Calculated properties

Compound & Symmetry & Case & Functional & Remark & Result \\
\hline
RhNb3(PO4)6 & R3 & electrons & HSE06 with spin–orbit coupling & The electrons are so heavy that they may hop rather than move in bands, which the calculation assumes & maximum PF/τ at 300 K 6.1 ×10¹⁰ W/(m K² s); maximum PF/τ at 600 K 6.0 ×10¹⁰ W/(m K² s); maximum PF/τ at 900 K 5.6 ×10¹⁰ W/(m K² s) \\
ZnSe & R3m & electron carriers & HSE06 with spin–orbit coupling & - & maximum PF/τ at 300 K 1.5 ×10¹⁰ W/(m K² s); maximum PF/τ at 600 K 4.1 ×10¹⁰ W/(m K² s); maximum PF/τ at 900 K 7.3 ×10¹⁰ W/(m K² s) \\
ScSbSe₃ & R3m & holes & r²SCAN with spin–orbit coupling & The undoped crystal's own electrons and holes change the coefficient by 10 μV/K or more up to 10¹⁸ per cm³ at 900 K, and the second set's often at heavier doping and lower temperature too. Those values hang on the gap, and on giving electrons and holes the same relaxation time. r2SCAN usually makes a gap too narrow. HSE06 gives these bands a gap of 0.98 eV & maximum PF/τ at 300 K 5.0 ×10¹⁰ W/(m K² s); maximum PF/τ at 600 K 14 ×10¹⁰ W/(m K² s); maximum PF/τ at 900 K 24 ×10¹⁰ W/(m K² s) \\
K2Mg(CO3)2·4H2O & P21/c & holes & HSE06 with spin–orbit coupling & The holes are so heavy that they may hop rather than move in bands, which the calculation assumes & maximum PF/τ at 300 K 3.9 ×10¹⁰ W/(m K² s); maximum PF/τ at 600 K 2.9 ×10¹⁰ W/(m K² s); maximum PF/τ at 900 K 2.1 ×10¹⁰ W/(m K² s) \\
Ca₂SnTe₃ & Immm & holes & r²SCAN with spin–orbit coupling & The undoped crystal's own electrons and holes change the coefficient by 10 μV/K or more up to 10¹⁸ per cm³ at 900 K, and the second set's often at heavier doping and lower temperature too. Those values hang on the gap, and on giving electrons and holes the same relaxation time. r2SCAN usually makes a gap too narrow. HSE06 gives these bands a gap of 1.51 eV & maximum PF/τ at 300 K 50 ×10¹⁰ W/(m K² s); maximum PF/τ at 600 K 80 ×10¹⁰ W/(m K² s); maximum PF/τ at 900 K 93 ×10¹⁰ W/(m K² s) \\
AgScSe2 & P-3m1 & electrons & r²SCAN with spin–orbit coupling & The undoped crystal's own electrons and holes change the coefficient by 10 μV/K or more up to 10¹⁸ per cm³ at 900 K, and the second set's often at heavier doping and lower temperature too. Those values hang on the gap, and on giving electrons and holes the same relaxation time. r2SCAN usually makes a gap too narrow. HSE06 gives these bands a gap of 1.38 eV & maximum PF/τ at 300 K 13 ×10¹⁰ W/(m K² s); maximum PF/τ at 600 K 43 ×10¹⁰ W/(m K² s); maximum PF/τ at 900 K 76 ×10¹⁰ W/(m K² s) \\
CN & Pnnm & electron carriers & r²SCAN with spin–orbit coupling & - & maximum PF/τ at 300 K 17 ×10¹⁰ W/(m K² s); maximum PF/τ at 600 K 42 ×10¹⁰ W/(m K² s); maximum PF/τ at 900 K 71 ×10¹⁰ W/(m K² s) \\
CaTiN₂ & Pmmn & holes & r²SCAN with spin–orbit coupling & The undoped crystal's own electrons and holes change the coefficient by 10 μV/K or more up to 10¹⁸ per cm³ at 900 K, and the second set's often at heavier doping and lower temperature too. Those values hang on the gap, and on giving electrons and holes the same relaxation time. r2SCAN usually makes a gap too narrow. HSE06 gives these bands a gap of 1.84 eV & (PF/τ)_max (300 K, abs(S) ≥ 100 μV/K) 9.1 ×10¹⁰ W/(m K² s) \\
In₂HfS₃ & P2₁/m & holes & r²SCAN with spin–orbit coupling & The undoped crystal's own electrons and holes change the coefficient by 10 μV/K or more up to 10¹⁹ per cm³ at 300 K, up to 10²⁰ at 600 K and up to 10²⁰ at 900 K, and the second set's often at heavier doping and lower temperature too. Those values, of which some even have their sign reversed, hang on the gap, and on giving electrons and holes the same relaxation time. r2SCAN usually makes a gap too narrow. HSE06 gives these bands a gap of 0.11 eV & (PF/τ)_max (600 K, abs(S) ≥ 100 μV/K) 10 ×10¹⁰ W/(m K² s) \\
CsK(ClO₄)₂ & R3̄m & electron carriers & r²SCAN with spin–orbit coupling & - & maximum PF/τ at 300 K 3.1 ×10¹⁰ W/(m K² s); maximum PF/τ at 600 K 8.5 ×10¹⁰ W/(m K² s); maximum PF/τ at 900 K 15 ×10¹⁰ W/(m K² s) \\
β-NaFeO2-type LiInS₂ & - & electron carriers & HSE06 with spin–orbit coupling & - & maximum PF/τ at 300 K 2.3 ×10¹⁰ W/(m K² s); maximum PF/τ at 600 K 6.2 ×10¹⁰ W/(m K² s); maximum PF/τ at 900 K 11 ×10¹⁰ W/(m K² s) \\
KNO3 phase IV & Pnma & holes & r²SCAN with spin–orbit coupling & The holes are so heavy that they may hop rather than move in bands, which the calculation assumes & maximum PF/τ at 300 K 7.4 ×10¹⁰ W/(m K² s); maximum PF/τ at 600 K 6.6 ×10¹⁰ W/(m K² s); maximum PF/τ at 900 K 5.1 ×10¹⁰ W/(m K² s) \\
La₆WO₁₂ & R3̄ & holes & r²SCAN with spin–orbit coupling & The holes are so heavy that they may hop rather than move in bands, which the calculation assumes & maximum PF/τ at 300 K 16 ×10¹⁰ W/(m K² s); maximum PF/τ at 600 K 16 ×10¹⁰ W/(m K² s); maximum PF/τ at 900 K 14 ×10¹⁰ W/(m K² s) \\
AgCuS & Pnma & electron carriers & HSE06 with spin–orbit coupling & - & (PF/τ)_max (300 K, abs(S) ≥ 100 μV/K) 4.0 ×10¹⁰ W/(m K² s) \\
Ag₂MgScF₇ & Imm2 & electron carriers & r²SCAN with spin–orbit coupling & - & maximum PF/τ at 300 K 3.2 ×10¹⁰ W/(m K² s); maximum PF/τ at 600 K 9.0 ×10¹⁰ W/(m K² s); maximum PF/τ at 900 K 16 ×10¹⁰ W/(m K² s) \\
ZnSnAsP & Cc & electron carriers & r²SCAN with spin–orbit coupling & The undoped crystal's own electrons and holes change the coefficient by 10 μV/K or more up to 10¹⁸ per cm³ at 900 K, and the second set's often at heavier doping and lower temperature too. Those values hang on the gap, and on giving electrons and holes the same relaxation time. r2SCAN usually makes a gap too narrow. HSE06 gives these bands a gap of 1.14 eV & (PF/τ)_max (300 K, abs(S) ≥ 100 μV/K) 0.94 ×10¹⁰ W/(m K² s) \\